First-principles data

crystal & symmetry & system & functional & remark & result \\
\hline
pentatitanium trisilicide & P6$_{3}$/mcm, hexagonal & vacancy-mediated migration of gold, on Ti's site, paired with a vacancy of Ti, rich limits set by the pure elements or spontaneous vacancies, ignoring other compounds & RPBE on r²SCAN geometries & the same calculation in r2SCAN missed its lab check; diffusion in real samples may be far faster & activation energy of diffusion with equilibrium vacancies (Ti-rich) 4.90 eV; activation energy of diffusion with equilibrium vacancies (Si-rich) 3.70 eV \\
diamond-structure Ge (Fd-3m) in which Si replaces 0.463% of the atoms (N_Si = 2.0×10²⁰ cm⁻³) & - & periodic array of neutral dopants, at the undoped r2SCAN lattice, no spin-orbit coupling, conduction band edge taken at L & DFT-r2SCAN & the same calculation in HSE06 missed its lab check; other states lie between the host-like edges; the band edge that is followed isn't the host's outermost in this method & calculated change in the band gap on doping (between the host-like band edges) 0.004 eV \\
gas-phase dissociative ionization e⁻ + AcOMe → CH3OCO + CH3⁺ + 2 e⁻ & - & parent molecule: methyl acetate & PBE0-D3(BJ)//ωB97X-D3(BJ) & - & thermochemical threshold energy at 0 K 13.95 eV \\
gas-phase DEA reaction ZnFI + e⁻ → ZnI + F⁻ & - & - & r²SCAN-D4//ωB97X-D3(BJ) & not checked against measurements & thermochemical threshold energy at 0 K 1.77 eV \\
a 5-atom Sb cluster on monolayer WSe2 & - & unreacted with the surface & rev-vdW-DF2 & the same calculation in r2SCAN+rVV10 missed its lab check & energy of the heaped or upright form less the flat-lying form -0.81 eV \\
surface reaction RuO$_{4}$_ads → RuO$_{3}$_ads + O_ads on Ru(0001) with 7.9 × 10¹⁴ cm⁻² of preadsorbed H & - & 1.02 nm² cell & harmonic transition-state theory on rev-vdW-DF2 & this method missed its lab check on clean surfaces' barriers; an adsorbed state may be short-lived; it may split as it lands; no saddle, as the path falls straight to the products; may be too fast, as any rise to the separated fragments isn't counted & log10 of the forward rate constant in s⁻¹ (200 °C) 13.0; log10 of the forward rate constant in s⁻¹ (300 °C) 13.1; log10 of the forward rate constant in s⁻¹ (400 °C) 13.0 \\
beta-silicon nitride & - & iridium at an interstitial site (Ir$_{i}$), net spin 1 μB at charge -2 and 0 μB at charge -3, in a metastable form at charge -3 & DD-r²SCAN & one charge is never the lowest (negative U) & mass-weighted displacement ΔQ between the charge states (-2/-3) 1.01 amu^½ Å; largest displacement of an atom between the charge states (-2/-3) 0.08 Å \\
an isolated pair of neutral Cl and Ar atoms & - & lowest electronic state found, the interaction energy over the bare nuclei's repulsion & scalar-relativistic r²SCAN & not checked against measurements & screening function (0.15 Å apart) 0.366; screening function (0.2 Å apart) 0.281; screening function (0.25 Å apart) 0.223; screening function (0.3 Å apart) 0.185; screening function (0.35 Å apart) 0.151; screening function (0.4 Å apart) 0.122 \\
In-Ga-Zn oxide (amorphous, 5:1:6 metal atomic ratio) & - & In atom (bonded to 4 O; 3.77 Å from the defect) at interstitial H (charge +1; as a hydroxyl; nearest metals In at 2.5 Å, In at 2.7 Å, In at 2.7 Å, Zn at 2.8 Å and Zn at 3.0 Å) & DFT-r2SCAN & not checked against measurements; a learned potential made the glass; without the cell's charged background, about 0.2 eV higher per unit of positive charge; with the core hole its sign may differ & initial-state In 1s binding-energy shift (relative to its element's mean in the defect-free film) -0.08 eV; initial-state In 1s binding-energy shift (relative to the same atom without the defect) -0.11 eV \\
amorphous HfO$_{2}$ surface bearing 6.7 OH groups per nm² & - & reaction [C5H7O2]* + Hf(OtBu)4 → OtBu* + [C5H7O2]Hf(OtBu)3* (Hf(OtBu)4 = tetrakis(tert-butoxo)hafnium) at a full inhibitor layer of acetylacetone (enol) (bound by Hacac + OH* → C5H7O2* + H2O; 3.3 per nm²), less one molecule per cell,, 1.19 nm² cell, gas at 10 Pa & transition-state theory on HSE06-D3(BJ)//r²SCAN+rVV10 & not checked against measurements; an unconfirmed saddle; crowded by its periodic images; one patch of a glass that a learned potential made; with estimated vibrations & log10 of the rate constant of the reaction from the adsorbed state in s⁻¹ (250 °C) -9.3 \\
HCOOH adsorbate on a bare α-Al$_{2}$O$_{3}$(0001) slab & - & coverage 0.73 per nm², intact & r²SCAN+rVV10 & at best metastable, as a reacted form is lower in r2SCAN+rVV10 & shortest bond from adsorbate O to surface Al 1.90 Å; largest change in C-O bond length on adsorption -0.036 Å; largest change in C-H bond length on adsorption -0.003 Å; largest change in O-H bond length on adsorption 0.002 Å \\
OH⁻ attack on an InCl$_{2}$(H$_{2}$O)-NH$_{2}$ cluster representing InN with In–N bond rupture in aqueous medium & - & 3 further explicit waters, etchant at 1 mol/L, hydrolysis & PBE0-D3(BJ)/SMD//B3LYP-D4 & this method missed its lab check; the metal has fewer neighbors than in many solids, so may react far more easily than its film; the metal may hold too few waters; ωB97M-V's barriers on metals are below measured ones & Gibbs energy barrier at 25 °C (largest rise from the reactants or any minimum reached first) 39.1 kJ/mol; log10 of the Eyring rate per bond in s⁻¹ (25 °C, 1 mol/L of etchant) 5.9 \\
SiI$_{2}$OC(CH$_{3}$)(CHC(CH$_{3}$)(O)) adsorbed at the IrSi(011) facet terminated by silicon atoms (cell edges ordered b < a < c) & - & - & r²SCAN+rVV10//rev-vdW-DF2 & the same calculation in rev-vdW-DF2 missed its lab check & formation energy (against CH4(g), H2O(g), SiH4(g), HI(g) and H2(g)) 0.20 eV \\
reaction Ru(acac)(CO)2* → Ru(CO)2* + acac* on Al-terminated RuAl(100) & - & acac: acetylacetonate & optB88-vdW//rev-vdW-DF2 & this method puts whole depositions too far uphill & reaction energy (each species adsorbed separately) -0.24 eV \\
Ta(HBr)NBr$_{3}$(ads) → TaNBr$_{3}$(ads) + HBr(ads) on ε-TaN(10-11) (N termination) & - & - & harmonic transition-state theory on optB88-vdW//rev-vdW-DF2 & the same calculation in rev-vdW-DF2 missed its lab check on barriers; the saddle has no imaginary mode on a rigid slab & log10 of the forward rate constant in s⁻¹ (200 °C) 6.7; log10 of the forward rate constant in s⁻¹ (300 °C) 7.8; log10 of the forward rate constant in s⁻¹ (400 °C) 8.6; log10 of the backward rate constant in s⁻¹ (300 °C, per site at unit coverages) -0.8 \\
clean NiAl(110) surface & - & inhibitor layer of aniline (bound by aniline → C6H6N* + ½ H2), 0.92 nm² cell & rev-vdW-DF2//r²SCAN+rVV10 & r2SCAN+rVV10 missed its lab check on layers' densities and losses & saturation coverage (until sites run out or further molecules gain over 0.5 eV less than the first) 4.3 molecules per nm² \\
SiO$_{2}$(101) (α-cristobalite, single SiOH: 4.9 nm⁻²) & - & C atom (in C4H13N2Zr; bonded to 3 H and N; C-N 1.44 Å) of the adsorbed product of the step O-Zr(NMe2)3* → O-ZrH(NMe2)2* + MeN=CH2 (earlier: Zr(NMe2)4 binds at O-H and loses NMe2 as HNMe2), coverage 0.61 per nm² & r²SCAN on r²SCAN+rVV10 geometries & the product may have lower forms & Bader charge of C (ground state) 0.33 e; Bader charge of C (with the core hole, counting its charge) -0.78 e; adsorbate's gain of Bader electrons with the core hole (which overstates the charge transfer) 0.11 \\
ligand-exchange intermediate for WOCl$_{4}$(g) + Al(CH$_{3}$)$_{3}$(g) → WO(CH$_{3}$)Cl$_{3}$(g) + Al(CH$_{3}$)$_{2}$Cl(g) & - & singlet, with both the old and the new bonds & ωB97X-D3(BJ) & - & Al-Cl distance (bond that the reaction forms) 2.29 Å; Al-Cl Mayer bond order (bond that the reaction forms) 0.54 \\
Al(CH$_{3}$)$_{3}$* + TiCl$_{4}$* -> Al(CH$_{3}$)$_{3}$Cl* + TiCl$_{3}$* on γ-TiAl(110) with Al termination & - & - & optB88-vdW//rev-vdW-DF2 & this method puts whole depositions too far uphill & reaction energy (each species adsorbed separately) 0.58 eV \\
gas-phase DEA reaction TiF$_{2}$(OH)$_{2}$ + e⁻ → TiF(OH)$_{2}$⁻ + F & - & - & PBE0-D3(BJ)//ωB97X-D3(BJ) & not checked against measurements & thermochemical threshold energy at 0 K 5.34 eV \\
W(OH)2⁺ + O + 2e⁻ channel in electron ionization of gaseous WO(OH)2 & - & - & PBE0-D3(BJ)//ωB97X-D3(BJ) & not checked against measurements & thermochemical threshold energy at 0 K 14.32 eV \\
reaction Rh(C2H4)2(Cp)* + O* → Rh(C2H4)2* + cyclo[CH(O)CHCHCHCH]* on Rh(111) & - & - & harmonic transition-state theory on optB88-vdW//rev-vdW-DF2 & the same calculation in rev-vdW-DF2 missed its lab check on barriers; the barrier may be too low, as DFT didn't follow the whole path; a lower minimum lies just before the saddle; only an estimate, as no saddle converged & log10 of the forward rate constant in s⁻¹ (200 °C, per site at unit coverages) 6.4; log10 of the forward rate constant in s⁻¹ (300 °C, per site at unit coverages) 7.6; log10 of the forward rate constant in s⁻¹ (400 °C, per site at unit coverages) 8.4 \\
isolated neutral Cu–Re atom pair & - & lowest electronic state found, positive if the Re end is positive & scalar-relativistic r²SCAN & - & dipole moment (1.4 Å apart) 1.04 D; dipole moment (1.5 Å apart) 1.78 D; dipole moment (1.6 Å apart) 1.42 D; dipole moment (1.8 Å apart) 0.85 D; dipole moment (2 Å apart) 1.04 D; dipole moment (2.2 Å apart) 1.23 D \\
gaseous zirconium tetrafluoride (ZrF4) & - & F atom (bonded to Zr; one of 4 alike), isolated molecule & HSE06 ΔSCF on r²SCAN+rVV10 geometries & its lab check passed, but lacked some of these elements & core-level F 1s binding energy (from the vacuum level, calibrated to one measured line) 692.43 eV; core-level F 1s binding-energy shift (relative to F bonded to H in gaseous HF) -1.88 eV \\